DFT-r2SCAN run on monoclinic Y4FeRuCo2 [#6], -0.75% biaxial strain in the (010) plane finished: calculated VBM–CBM gap = 0.00 eV
PET-OMat-S (machine-learned potential) run on hexagonal GaAl2Sb3 [#186] finished: mean atomic volume = 30.2 Å³/atom
GW (G0W0 from PBEsol) run on trigonal Li2SnF6 [#150], +2% biaxial strain in the (10-10) plane finished: calculated VBM–CBM gap = 9.60 eV
DFT-HSE06 run on rhombohedral BiNi2GaO6 [#146], -3.6% biaxial strain in the (11-20) plane finished: calculated VBM–CBM gap = 1.02 eV
PBEsol+DMFT run on Pd3Sb2Sn3 [R-3m] finished: calculated VBM–CBM gap = 0.00 eV
DFT-r2SCAN run on tetragonal Al4GaAs5 [#82] (remark: doubtful) finished: electron band mass = 0.32 mₑ
DFT-HSE06 run on chalcopyrite CuBSe2 [#122], at 3 GPa finished: calculated minimum direct band gap = 2.328 eV, hole effective mass mh* harmonically averaged over directions = 0.381 mₑ
SCAN+rVV10 run on triclinic C7H7NO3S [#2] finished: calculated minimum direct band gap = 1.998 eV
PET-OMat-S (machine-learned potential) run on MoIr7 [P-6m2] finished: enthalpy of formation = -0.13 eV per atom
BEEF-vdW run on rock-salt LaSb [Fm-3m] finished: DOS within ~0.2 eV of EF = 0.105 states/eV per atom, ΔE (vs. P4/mmm phase) = -250.8 meV/atom
DFT (LDA) run on tetragonal Sc2S2Te [#139] (remark: doubtful: the gap is so narrow that the bands may be inverted) finished: electron band mass = 0.24 mₑ
SevenNet-0 (machine-learned potential) run on tetragonal Sc4PSe3 [#139] (remark: without LO-TO splitting) finished: highest optical phonon frequency at Γ = 311 1/cm